DFT results

GGA-PBEsol gives Sn3GeSi2N8 in Pm a volume per atom of 13.2 Å³ per atom.
GGA-PBE predicts that Ga$_{5}$AlN$_{6}$ in Cm has a volume per atom of 11.7 Å³ per atom.